Simulation summary

## orthorhombic MnCu3Se2S2 [Cmm2, No. 35]
r2SCAN meta-GGA results
EFG V_zz (Mn): -0.55 ×10²¹ V/m²
η of the EFG at Mn: 0.87
magnitude of the Mn quadrupole coupling constant: 4.42 MHz
Mn NQR frequency ν_NQR (highest line): 1.19 MHz
EFG V_zz (Se): 9.18 ×10²¹ V/m²
η of the EFG at Se: 0.06

## monoclinic C8H12O2 [P21/c, No. 14]
r²SCAN+rVV10 results
EFG V_zz (O): -19.0 ×10²¹ V/m²
η of the EFG at O: 0.74
magnitude of the O quadrupole coupling constant: 11.8 MHz
O NQR frequency ν_NQR (highest line): 3.26 MHz